| formula | space group | functional | theoretical smallest direct gap [eV] |
|---|---|---|---|
| BaSrBiSbO6 | Cm | DFT-HSE06 | 3.936 |